crystal, space group, method, result
Cs2ZnPdCl6, "I4/mmm, No. 139", HSE06, "calculated smallest direct band-gap energy E_g,dir 2.72 eV; calculated energy gap including spin-orbit interaction 2.39 eV"
Cu2HgI2Cl2, P2, r²SCAN+rVV10, "calculated smallest direct band-gap energy E_g,dir 0.51 eV; calculated energy gap including spin-orbit interaction 0.47 eV"
BaAg2SiSe2S2, "Fmm2, No. 42", HSE06, "calculated smallest direct band-gap energy E_g,dir 2.19 eV; calculated energy gap including spin-orbit interaction 1.60 eV"
KSr3Br7, "C2/m, No. 12", r²SCAN+rVV10, "calculated smallest direct band-gap energy E_g,dir 4.44 eV"